Simulation summary

Crystal  Case  Theory  Remark  Result
substitutional N on one Al site 5.8 Å below the Al-terminated RuAl(100) surface  N moves off-site on relaxation  rev-vdW-DF2  -  Δz of N from the topmost clean-surface atoms (positive outward) -5.79 angstrom; shift of N from its lattice site 1.32 angstrom; shortest N–Al distance 1.98 angstrom; shortest N–Ru distance 2.01 angstrom; QTAIM charge of N -1.15 e; greatest distance moved by a host atom 0.30 angstrom
the transition state for diffusion of N into the Ru(0001) surface  the most weakly bound atom of an adsorbed layer of 5.2 N atoms/nm² (3 per cell), with the others left on the surface, between its most stable site on the surface and that up to 2.15 Å deep  rev-vdW-DF2  -  Δz of N from the topmost clean-surface atoms (positive outward) -0.77 angstrom; shortest N–Ru distance 1.83 angstrom; r(N···N) to the closest other N in the layer 2.75 angstrom; QTAIM charge of N -0.89 e
Si-terminated tetragonal WSi2(112) with one W atom 1.2 Å below the surface replaced by N  N moves off-site on relaxation  rev-vdW-DF2  -  Δz of N from the topmost clean-surface atoms (positive outward) -0.29 angstrom; shift of N from its lattice site 1.60 angstrom; shortest N–Si distance 1.75 angstrom; QTAIM charge of N -2.18 e; greatest distance moved by a host atom 0.99 angstrom
one nitrogen atom incorporated on the silicon sublattice of NiSi at 1.6 Å below the Ni/Si-terminated (010) face  indexed with b < a < c, N off-site after relaxation  rev-vdW-DF2  metastable, as a structure with a displaced host atom lies lower  Δz of N from the topmost clean-surface atoms (positive outward) 0.22 angstrom; shift of N from its lattice site 2.21 angstrom; shortest N–Si distance 1.76 angstrom; shortest N–Ni distance 1.97 angstrom; QTAIM charge of N -1.76 e; greatest distance moved by a host atom 0.67 angstrom
Si-terminated NiSi2(111) with one Ni atom 0.7 Å below the surface replaced by N  N moves off-site on relaxation  rev-vdW-DF2  -  Δz of N from the topmost clean-surface atoms (positive outward) 0.74 angstrom; shift of N from its lattice site 1.46 angstrom; shortest N–Si distance 1.83 angstrom; QTAIM charge of N -2.07 e; greatest distance moved by a host atom 0.54 angstrom
subsurface N interstitial at the Mo(321) stepped surface  1.8 nitrogen atoms per nm², in the most stable of the sites lying 2.15 to 4.3 Å under the surface  rev-vdW-DF2  -  Δz of N from the topmost clean-surface atoms (positive outward) -5.20 angstrom; shortest N–Mo distance 1.95 angstrom; QTAIM charge of N -1.44 e
Al-terminated Al3Ta(110) with one Ta atom 4.0 Å below the surface replaced by N  N moves off-site on relaxation  rev-vdW-DF2  -  Δz of N from the topmost clean-surface atoms (positive outward) -3.98 angstrom; shift of N from its lattice site 1.63 angstrom; shortest N–Al distance 1.95 angstrom; QTAIM charge of N -2.50 e; greatest distance moved by a host atom 0.12 angstrom
substitutional N on one Si site 3.1 Å below the Si-terminated PtSi(011) surface  indexed with b < a < c, N off-site after relaxation  rev-vdW-DF2  a host atom moved far off its site; metastable, as the impurity lies lower away from the site  Δz of N from the topmost clean-surface atoms (positive outward) -3.06 angstrom; shift of N from its lattice site 2.16 angstrom; shortest N–Si distance 1.74 angstrom; shortest N–Pt distance 2.08 angstrom; QTAIM charge of N -1.69 e; greatest distance moved by a host atom 1.34 angstrom